Task: estimate the r²SCAN ΔSCF result for Be(C)–Be(C) in cubic diamond (carbon) (charge -2, atom: Be with 3 C at 1.60 Å and 1 Be at 2.00 Å, part of the defect) (remark: such values missed their lab check, which had only other elements; one k-point can split like atoms by about 0.3 eV; functionals differ on Be's initial-state shifts).
Answer: initial-state contribution to the Be 1s core-level shift relative to substitutional Be on the C site in charge state -2 2.14 eV and final-state contribution to the Be 1s core-level shift relative to Be on the C site in charge state -2 0.00 eV